We ran r2SCAN meta-GGA on interstitial Ni in Si2CN4 (Aea2) and found that its Bader charge of the Ni atom in charge state +2 is 1.16 e, its Bader charge of the Ni atom in charge state +1 is 0.76 e, its Bader charge of the Ni atom in charge state 0 is 0.53 e, its Bader charge of the Ni atom in charge state -1 is 0.50 e, its Bader charge of the Ni atom in charge state -2 is 0.61 e and its Bader charge of the Ni atom in charge state -3 is 0.61 e.
We ran r2SCAN+rVV10 on a top Ni atom (originally bonded to 5 O) carrying 2 Cl and 1 TMEDA (the surface has 2 H on its O atoms; TMEDA = tetramethylethylenediamine) on bare NiO(100) (1.38 nm² cell) and found that its Ni Bader charge is 1.05 e, its summed ligand Bader charge is -1.08 e, its Δz(Ni), outward positive is 1.90 angstrom, its minimum bond length of the Ni atom to the surface is 1.89 angstrom and its N$_b$(Ni–surface), remaining is 1.
We ran r2SCAN meta-GGA on Ni incorporated on the Sn sublattice (Ni$_\text{Sn}$) in ordered inverse spinel zinc orthostannate (P4$_1$22) (remark: this charge state isn't settled) and found that its Bader charge of the Ni atom in charge state +2 is 1.50 e.
We ran r2SCAN+rVV10 on the added Ni atom (originally bonded to 4 Cl) carrying 2 NMe3 on NiCl$_2$(10$\bar{1}$4) + 1 NiCl$_2$ unit (surface unit cell of 1.44 nm²) and found that its Ni Bader charge is 1.11 e, its summed ligand Bader charge is 0.30 e, its Δz(Ni), outward positive is 1.14 angstrom, its minimum bond length of the Ni atom to the surface is 2.25 angstrom and its N$_b$(Ni–surface), remaining is 2.
When the added Ni atom (originally bonded to 3 Ni) carrying 2 Cl and 1 CO on adatom on Ni(111) (surface unit cell of 1.30 nm²) is calculated with r2SCAN+rVV10 (remark: a state may be metastable), the Ni Bader charge is 0.55 e, the summed ligand Bader charge is -1.72 e, the Δz(Ni), outward positive is 0.07 angstrom, the minimum bond length of the Ni atom to the surface is 2.26 angstrom and the N$_b$(Ni–surface), remaining is 3.
We ran r2SCAN+rVV10 on an interstitial Ni atom (Ni$_\text{i}$) in GaAlSb$_2$ (P$\bar{4}$m2) (atomically ordered alloy) and found that its Bader charge of the Ni atom in charge state +1 is -0.29 e and its Bader charge of the Ni atom in charge state 0 is -0.40 e.